Task: estimate the PET-MAD-S 1.6 (machine-learned potential) result for a neutral C vacancy in Zr2AuC (space group P21/m) (32-atom cell, from the pure elements).
Answer: E_form 2.49 eV

Q: What does GGA-PBEsol give for BeSnPAs (space group Cc, no. 9)?
A: The theoretical largest gap near EF is 0.605 eV and the theoretical gap between the highest occupied and lowest unoccupied levels is 0.605 eV.

Task: estimate the MACE-MPA-0 (machine-learned potential) result for In incorporated on the Ge sublattice in GeSb4Se4 (space group P-3m1, no. 164) (1 in 4) (remark: doubtful: it includes the strain energy of another functional's geometry).
Answer: energy of substitution -0.40 eV

Task: estimate the HSE result for CaAlAsO (space group P6_3mc, no. 186).
Answer: hole effective mass mh* harmonically averaged over directions 0.324 m₀

Task: estimate the r²SCAN result for W incorporated on the Sc sublattice (next to 3 C) in Sc3GaCN (space group P-3m1, no. 164) (1 in 18).
Answer: unit-cell edge length a 3.246 angstrom, c-axis length 19.45 angstrom, mean distance between the dopant and its 3 nearest neighbours 1.970 angstrom and relative change in volume per atom -1.552 %

Q: What does rVV10 give for I incorporated on the S sublattice (site 3 of 5) in Hf3S5Te (space group P3m1, no. 156) (1 in 20)?
A: The electronic DOS in a window of about ±0.4 eV centered on the Fermi energy is 0.289 states/eV per atom.

Q: What does PET-OMat-S (machine-learned potential) give for the YNi4Ga2Al (11-20) surface (space group R-3m, no. 166) (8.0 Å film)?
A: The surface energy γ is 1.47 J m-2.

Task: estimate the rev-vdW-DF2 result for a neutral vacancy on the Si sublattice (site 2 of 3) in GeSi5 (space group P2/c, no. 13) (48-atom cell, Ge-rich) (remark: doubtful: it includes the strain energy of another functional's geometry).
Answer: E_form 3.12 eV

Q: What does AM05 give for a neutral vacancy on the Ir sublattice (next to 12 Ir) in RuIr3 (space group P4/mmm, no. 123) (32-atom cell)?
A: The electronic DOS in a window of about ±0.4 eV centered on the Fermi energy is 0.948 states/eV per atom.

Task: estimate the r2SCAN+D3(BJ) result for I incorporated on the Se sublattice (site 2 of 4) in HfZrSn2Se8 (space group P-3m1, no. 164) (1 in 24).
Answer: unit-cell edge length a 3.809 angstrom, c-axis length 25.15 angstrom, mean distance between the dopant and its 3 nearest neighbours 3.052 angstrom and relative change in volume per atom 2.026 %

Task: estimate the r2SCAN+rVV10 result for the Cd5S4Te (100) surface (space group I-4m2, no. 119) (4.2 Å film).
Answer: surface energy γ 0.45 J m-2

Q: What does BEEF-vdW give for Ru incorporated on the Fe sublattice (3-fold site) in Fe2SnBiO6 (space group R3, no. 146) (1 in 8) (remark: not the ground state; doubtful: it includes the strain energy of another functional's geometry)?
A: The energy of substitution is 1.27 eV.